Calculated properties

With PBE, we obtain for a two-dimensional crystal of Hg₂CrO₄ an average distance from the Cr site to its 4 nearest neighbors of 1.664 Å.